First-principles data

Q: What does r²SCAN give for Cu3Au-type Ni3Pt (remark: has imaginary modes; without LO-TO splitting)?
A: The maximum zone-center phonon frequency (no LO-TO splitting) is 259 cm-1.

Q: What does r²SCAN give for Ba(XeF2)5(AsF6)2 (space group Fmmm, #69) (remark: without LO-TO splitting)?
A: The maximum zone-center phonon frequency (no LO-TO splitting) is 694 cm-1.

Task: estimate the r²SCAN result for Li2La2Ti3O10 (space group I4/mmm) (remark: without LO-TO splitting).
Answer: maximum zone-center phonon frequency (no LO-TO splitting) 854 cm-1

Q: What does r²SCAN give for half-Heusler ScPdBi (remark: without LO-TO splitting)?
A: The maximum zone-center phonon frequency (no LO-TO splitting) is 193 cm-1.

Task: estimate the r²SCAN result for Mg5CrS6 (space group C2/m, #12) (remark: has imaginary modes; without LO-TO splitting).
Answer: maximum zone-center phonon frequency (no LO-TO splitting) 344 cm-1

Q: What does r²SCAN give for Ba7Rh(BO3)6 (space group R-3) (remark: without LO-TO splitting)?
A: The maximum zone-center phonon frequency (no LO-TO splitting) is 1322 cm-1.

Task: estimate the r²SCAN+U result for YMnAlO5 (space group Pbam, #55) (remark: without LO-TO splitting).
Answer: maximum zone-center phonon frequency (no LO-TO splitting) 812 cm-1

Task: estimate the r²SCAN result for Ba4Ir6O19 (space group I23) (remark: without LO-TO splitting).
Answer: maximum zone-center phonon frequency (no LO-TO splitting) 702 cm-1

Task: estimate the r²SCAN+U result for K2FeF5 (space group Pnma, #62) (remark: without LO-TO splitting).
Answer: maximum zone-center phonon frequency (no LO-TO splitting) 569 cm-1

Task: estimate the r²SCAN result for Ca3CuIrO6 (space group C2/c, #15) (remark: without LO-TO splitting).
Answer: maximum zone-center phonon frequency (no LO-TO splitting) 662 cm-1

Task: estimate the r²SCAN result for ScGaO3 (space group P63cm, #185) (remark: without LO-TO splitting).
Answer: maximum zone-center phonon frequency (no LO-TO splitting) 718 cm-1

Task: estimate the r²SCAN+U result for MnV2O5 (space group Cmcm, #63) (remark: without LO-TO splitting).
Answer: maximum zone-center phonon frequency (no LO-TO splitting) 774 cm-1

Q: What does r²SCAN give for Y2Si3O3N4 (space group P-421m, #113) (remark: without LO-TO splitting)?
A: The maximum zone-center phonon frequency (no LO-TO splitting) is 1076 cm-1.

Task: estimate the r²SCAN result for Ba2B10O17 (space group P-1) (remark: without LO-TO splitting).
Answer: maximum zone-center phonon frequency (no LO-TO splitting) 1464 cm-1

Q: What does r²SCAN+rVV10 give for strontium tetrachloroaluminate (space group P2/c, #13) (remark: without LO-TO splitting)?
A: The maximum zone-center phonon frequency (no LO-TO splitting) is 533 cm-1.

Task: estimate the r²SCAN+U result for FeGaF6 (space group R-3, #148) (remark: without LO-TO splitting).
Answer: maximum zone-center phonon frequency (no LO-TO splitting) 649 cm-1

Q: What does r²SCAN give for SrPdO3 (space group P63mc, #186) (remark: has imaginary modes; without LO-TO splitting)?
A: The maximum zone-center phonon frequency (no LO-TO splitting) is 632 cm-1.

Task: estimate the r²SCAN+rVV10 result for Ag3Ga3SiSe8 (space group P-4) (remark: without LO-TO splitting).
Answer: maximum zone-center phonon frequency (no LO-TO splitting) 431 cm-1

Task: estimate the r²SCAN+U result for CsMn2V2O7Cl (space group Pma2, #28) (remark: without LO-TO splitting).
Answer: maximum zone-center phonon frequency (no LO-TO splitting) 917 cm-1

Task: estimate the r²SCAN+rVV10 result for Cs3Re3S4I4 (space group Fm-3m, #225) (remark: without LO-TO splitting).
Answer: maximum zone-center phonon frequency (no LO-TO splitting) 422 cm-1

Q: What does r²SCAN give for monocalcium silicate (space group Imma, #74) (remark: without LO-TO splitting)?
A: The maximum zone-center phonon frequency (no LO-TO splitting) is 916 cm-1.

Task: estimate the r²SCAN result for AgSb3S5 (space group C2/m, #12) (remark: has imaginary modes; without LO-TO splitting).
Answer: maximum zone-center phonon frequency (no LO-TO splitting) 328 cm-1

Task: estimate the r²SCAN result for Ag7ScF12 (space group R-3) (remark: without LO-TO splitting).
Answer: maximum zone-center phonon frequency (no LO-TO splitting) 493 cm-1

Task: estimate the r²SCAN+rVV10 result for Ag2WSe4 (space group I-42m, #121) (remark: without LO-TO splitting).
Answer: maximum zone-center phonon frequency (no LO-TO splitting) 288 cm-1

Q: What does r²SCAN give for Ag2P2O7 (space group C2/m, #12) (remark: without LO-TO splitting)?
A: The maximum zone-center phonon frequency (no LO-TO splitting) is 1096 cm-1.

Q: What does r²SCAN+rVV10 give for As2Se2S (space group C2/m, #12) (remark: without LO-TO splitting)?
A: The maximum zone-center phonon frequency (no LO-TO splitting) is 335 cm-1.

Task: estimate the r²SCAN result for BaAuF4 (space group I4/mcm) (remark: without LO-TO splitting).
Answer: maximum zone-center phonon frequency (no LO-TO splitting) 459 cm-1

Task: estimate the r²SCAN+U result for Mn2CrV3(PO4)6 (space group P1) (remark: without LO-TO splitting).
Answer: maximum zone-center phonon frequency (no LO-TO splitting) 1225 cm-1

Q: What does r²SCAN give for dipotassium dimolybdate (space group P-1, #2) (remark: without LO-TO splitting)?
A: The maximum zone-center phonon frequency (no LO-TO splitting) is 949 cm-1.

Q: What does r²SCAN give for LuWO4Cl (space group P-1, #2) (remark: without LO-TO splitting)?
A: The maximum zone-center phonon frequency (no LO-TO splitting) is 1000 cm-1.

Task: estimate the r²SCAN result for CdZn2O3 (space group Cc, #9) (remark: without LO-TO splitting).
Answer: maximum zone-center phonon frequency (no LO-TO splitting) 537 cm-1

Task: estimate the r²SCAN+U result for NiZrF6 (space group R-3) (remark: without LO-TO splitting).
Answer: maximum zone-center phonon frequency (no LO-TO splitting) 644 cm-1